Computed values

Hf4InSn(101) surface in P4/mcc, 4.3 Å slab by HSE06 → calculated band-gap energy 0.00 eV
SiTeV in P4/nmm, two-dimensional structure, 1-layer slab by HSE06+D3(BJ) → calculated band-gap energy 0.00 eV
Br3InMg(010) surface in Pnma, 3.9 Å slab by HSE06 → calculated band-gap energy 4.33 eV
Mg3BN3 (magnesium boronitride) in P4/mmm, (110) face, 4.4 Å slab by HSE12s → calculated band-gap energy 2.03 eV
ordered Ba0.5Sr0.5Se0.5Te0.5(11-20) surface in R3m, 11.6 Å slab by HSEsol → calculated band-gap energy 2.20 eV
CaSb(10-10) surface in P63/mmc, 12.3 Å slab by r2SCAN → calculated band-gap energy 0.00 eV
CdHg4S2Se3 in Imm2, (100) surface, 8.5 Å film by HISS → calculated band-gap energy 1.74 eV
SrTeV2O8 in C2/m by HSE06 → calculated band-gap energy 2.55 eV
SnGeSTe in Pm by HISS → calculated band-gap energy 0.98 eV
Au5Pd4 in I4/mmm by HISS → calculated band-gap energy 0.00 eV
Al4Ni3Ti(100) surface in I4/mmm, 9.7 Å slab by HSEsol → calculated band-gap energy 0.00 eV
AlHRbSb(11-20) surface in R3m, 8.7 Å slab by r2SCAN+SOC → calculated band-gap energy 1.36 eV